DFT results

1. α-cristobalite SiO2(101) with 4.9 single silanols per nm², surface O atom (bonded to H and Si, and to Sn of the adsorbate; 0.1 Å above the adsorbate-free surface's top heavy atom) beside intact adsorbed Sn(OMe)4, coverage 0.61 per nm²: HSE06 ΔSCF on r2SCAN+rVV10 geometries (remark: its lab check passed, but had no case like this) O 1s binding energy (referenced to the vacuum level of the adsorbate-free surface, calibrated to one measured line) 539.49 eV, O 1s chemical shift referenced to the substrate's own O 1s line 1.54 eV
2. non-crystalline Al2O3 carrying 7.2 OH per nm² of surface, surface O atom (bonded to H and Al, and to Al of the adsorbate; 0.1 Å below the adsorbate-free surface's top heavy atom) beside intact adsorbed AlMe3, areal coverage of 0.90 per square nanometer: PBEsol ΔSCF on r2SCAN+rVV10 geometries (remark: its lab check passed, but had no case like this; one small patch, and a learned potential made the glass; the surface is metastable, as it has a lower form; at best metastable, as a reacted form is lower; a bond of the surface opens) O 1s binding energy (referenced to the vacuum level of the adsorbate-free surface, calibrated to one measured line) 537.55 eV, O 1s chemical shift referenced to the substrate's own O 1s line 1.51 eV
3. HfO2(-111) (monoclinic, hydroxylated, 2.3 terminal OH nm⁻² + 2.3 bridging OH nm⁻²), O atom (in CH3O; bonded to C, and to Hf of the surface; accepting 2 H bonds from O) of reacted SiMe3(OMe) (split into C3H9Si (on O) and CH3O (on Hf)), areal coverage of 0.76 per square nanometer: r2SCAN ΔSCF on r2SCAN+rVV10 geometries (remark: its lab check passed, but had no case like this; other products may be lower) O 1s binding energy (referenced to the vacuum level of the adsorbate-free surface, calibrated to one measured line) 536.10 eV, O 1s chemical shift referenced to the substrate's own O 1s line 0.90 eV, O 1s CLS in the initial-state approximation, relative to the substrate peak 0.15 eV, O 1s XPS shift due to final-state effects, measured from the substrate's own peak 0.75 eV